We ran r2SCAN meta-GGA on an O atom (bonded to 1 Ga and 2 Zn; to 1 In, 1 Ga and 1 Zn without the defect; 2.83 Å from the defect) at interstitial H (charge -1; as a hydroxyl; nearest metals Zn at 2.3 Å, Zn at 2.4 Å, Ga at 2.6 Å, Zn at 2.8 Å and Ga at 3.1 Å) in amorphous In-Ga-Zn oxide (In:Ga:Zn = 1:2:1) (remark: not checked against measurements; a learned potential made the glass; metals trap two of the electrons, and in HSE06 such forms are almost never as stable as charge +1; without the cell's charged background, about 0.2 eV higher per unit of positive charge; with the core hole its sign may differ) and found that its initial-state chemical shift of the O 1s binding energy from its mean in the defect-free film is -0.48 eV and its change in the atom's initial-state O 1s binding energy on introducing the defect is -0.38 eV.